Computed values

formula, space group, method, result
Ti₃W, #225, r2SCAN meta-GGA, electronic density of states at the Fermi level N(E_F) 1.38 per eV per atom
NbIrB₃, #63, r2SCAN meta-GGA, N_4d(E_F) of Nb in states/(eV·Nb atom) 0.60; N_5d(E_F) of Ir in states/(eV·Ir atom) 0.35; N_2p(E_F) of B in states/(eV·B atom) 0.078
ordered Sn₀.₇₅Ge₀.₂₅O₂, #71, r2SCAN meta-GGA, hole effective mass along b 1.4 m0; hole mass parallel to the c-axis 1.4 m0; m_h* (∥ a) 2.0 m0
K₂Mo₂O₅(C₂O₄)₂·2H₂O, #14, r2SCAN+U+rVV10, formation energy from the elements -1.55 eV/atom
C10H16F6N10O2Si, P-1, r2SCAN+rVV10, 3p-projected electron count per Si site in the occupied bands 0.6; occupied Si 3p band center relative to the valence band maximum -5.87 eV; 2p-projected electron count per C site in the occupied bands 2.3; occupied C 2p band center relative to the valence band maximum -5.83 eV; 2p-projected electron count per O site in the occupied bands 5.0; occupied O 2p band center relative to the valence band maximum -3.74 eV
Ca(ClO4)2·4H2O, P-1, r2SCAN+rVV10, 1s-projected electron count per H site in the occupied bands 0.3; occupied H 1s band center relative to the valence band maximum -6.29 eV; 3p-projected electron count per Cl site in the occupied bands 1.4; occupied Cl 3p band center relative to the valence band maximum -7.27 eV; 2p-projected electron count per O site in the occupied bands 4.8; occupied O 2p band center relative to the valence band maximum -2.86 eV
gillespite-type BaCrSi₄O₁₀, -, r2SCAN+U, n-type DOS effective mass 0.67 m0; N_c at 300 K 1.4e+19 cm^-3; CB1–CB2 separation within the CBM spin channel 0.29 eV; valence band DOS mass 17 m0; effective DOS N_v (T = 300 K) 1.7e+21 cm^-3; energy offset ΔE to the next same-spin valence band 0.00 eV
Tl₃Cd₂MnF₉, #164, HSE06 hybrid DFT, computed E_g (direct) 3.60 eV; computed band-gap energy (incl. SOC) 3.34 eV